Relaxed structures from a DFT study of the aqueous cleavage of the Si-N bond of Si(NH2)(OH)2-N(SiH3)2 (a cluster model of silicon nitride) by HF with H3PO4; 3 further explicit waters, its parts already together

They can include metastable forms and fragments. Learned potentials proposed many of the starting structures.

The reactants' complex (1 F, 20 H, 2 N, 9 O, 1 P and 3 Si atoms, singlet), relaxed in B3LYP-D4 in a continuum of water:
36
pbc="F F F"
N 0.449 1.339 0.743
Si -0.396 1.824 -0.826
O -1.787 1.025 -0.8
O 0.679 1.471 -1.975
N -0.637 3.505 -0.807
Si -1.934 4.209 0.145
Si 0.387 4.551 -1.782
F -1.982 -1.432 -0.34
O 1.628 -0.974 -2.162
P 1.333 -2.001 -1.126
O 2.352 -3.187 -1.213
O 1.445 -1.335 0.306
O -0.074 -2.668 -1.216
O 1.943 -4.866 0.717
O -1.887 -2.32 2.136
O 0.71 -2.897 2.223
H -0.168 1.388 1.565
H 0.806 0.362 0.689
H -1.865 0.031 -0.61
H 1.052 0.546 -2.076
H -3.126 4.498 -0.69
H -1.461 5.472 0.755
H -2.303 3.246 1.209
H 1.81 4.407 -1.395
H 0.244 4.257 -3.227
H -0.062 5.94 -1.526
H -1.987 -1.984 1.207
H -0.893 -2.122 -0.856
H 2.217 -3.904 -0.498
H 1.186 -1.93 1.095
H 1.262 1.934 0.948
H 1.335 -5.582 0.477
H 1.438 -4.289 1.338
H -2.491 -3.075 2.203
H -0.279 -2.745 2.263
H 1.058 -2.696 3.106

The products' complex (1 F, 20 H, 2 N, 9 O, 1 P and 3 Si atoms, singlet), relaxed in B3LYP-D4 in a continuum of water:
36
pbc="F F F"
N -2.943 -1.149 0.575
Si -1.777 -0.692 2.065
O -2.973 -1.308 3.049
O -1.86 0.897 1.527
N 1.729 1.616 -1.289
Si 2.183 3.093 -2.089
Si 2.297 1.074 0.268
F -0.778 -0.276 3.383
O -1.5 -0.577 -2.163
P -0.246 -1.5 -2.265
O -0.582 -2.862 -2.733
O 0.525 -1.43 -0.898
O 0.724 -0.698 -3.246
O 1.731 -2.191 2.621
O -1.175 1.644 -1.026
O -0.636 -1.713 1.393
H -3.831 -0.641 0.621
H -3.176 -2.146 0.581
H -2.775 -1.26 3.995
H -1.384 1.523 2.093
H 1.245 3.327 -3.213
H 2.091 4.201 -1.108
H 3.567 3.069 -2.635
H 3.054 2.204 0.863
H 1.176 0.733 1.171
H 3.193 -0.102 0.15
H 2.396 -2.206 1.914
H -0.003 -1.573 -0.042
H -0.197 1.761 -1.03
H -2.536 -0.951 -0.347
H 2.017 -1.471 3.206
H -1.359 0.366 -1.726
H 1.505 -1.192 -3.551
H -1.414 1.426 -0.092
H 1.514 0.853 -1.94
H 0.195 -1.847 1.919

An intermediate (1 F, 20 H, 2 N, 9 O, 1 P and 3 Si atoms, singlet), relaxed in B3LYP-D4 in a continuum of water:
36
pbc="F F F"
N -0.478 4.09 -0.703
Si -1.031 2.218 -1.005
O -2.51 2.884 -1.399
O 0.214 2.123 -2.085
N -0.743 1.744 0.652
Si -1.938 0.776 1.47
Si 0.737 2.044 1.513
F -1.66 0.614 -1.421
O 1.277 -0.334 -2.719
P 1.086 -1.345 -1.651
O 1.733 -2.722 -1.987
O 1.657 -0.822 -0.287
O -0.45 -1.691 -1.418
O 2.463 -4.185 -0.018
O -1.124 -3.397 0.769
O 1.211 -2.447 1.702
H -0.995 4.533 0.063
H 0.52 4.213 -0.508
H -3.18 2.241 -1.67
H 0.503 1.233 -2.39
H -1.806 1.035 2.928
H -1.766 -0.681 1.262
H -3.303 1.159 1.039
H 1.824 2.355 0.555
H 0.611 3.196 2.447
H 1.101 0.853 2.319
H -1.016 -2.853 -0.039
H -1.011 -0.869 -1.383
H 2.039 -3.318 -1.204
H 1.477 -1.394 0.53
H -0.668 4.649 -1.541
H 3.429 -4.238 0.056
H 2.165 -3.656 0.759
H -1.926 -3.052 1.191
H 0.293 -2.794 1.546
H 1.262 -2.164 2.628

An intermediate (1 F, 20 H, 2 N, 9 O, 1 P and 3 Si atoms, singlet), relaxed in B3LYP-D4 in a continuum of water:
36
pbc="F F F"
N 0.998 -3.001 0.588
Si 0.17 -1.589 -0.466
O -1.227 -1.755 0.371
O 1.324 -0.5 -0.038
N -0.592 -0.284 -1.738
Si -2.299 -0.667 -2.209
Si 0.453 0.054 -3.177
F 0.388 -2.575 -1.753
O -0.892 2.099 -0.296
P 0.34 2.962 -0.09
O 0.545 3.232 1.475
O 0.402 4.281 -0.782
O 1.618 2.104 -0.549
O 0.206 1.09 3.08
O -1.946 0.523 1.541
O 2.19 -0.678 2.431
H 1.94 -3.244 0.263
H 1.086 -2.745 1.577
H -1.612 -0.941 0.801
H 1.77 -0.607 0.855
H -2.572 0.097 -3.449
H -3.198 -0.222 -1.131
H -2.401 -2.114 -2.474
H 0.203 1.453 -3.581
H 1.866 -0.159 -2.821
H 0.027 -0.879 -4.241
H -0.666 0.618 -1.197
H 0.445 2.438 2.07
H 0.445 -3.864 0.557
H 1.548 1.135 -0.328
H -0.657 0.801 2.687
H 0.019 1.323 4.002
H -1.639 1.198 0.869
H -2.866 0.738 1.755
H 3.058 -0.288 2.617
H 1.527 -0.033 2.781
